Calculated properties

formula & symmetry & case & method & result \\
\hline
SnGe8Si3 & #25 & neutral V_Ge center (site 6 of 8), periodic cell with 24 atoms & DFT (r2SCAN) & mean outward relaxation of the nearest neighbours around the defect -0.612 Å; maximum host-atom displacement 2.346 Å \\
Ca2GaBi4 & #139 & neutral Bi_Ca center, 28-atom supercell, elemental reference states & DFT-PBEsol & E_f 2.39 eV \\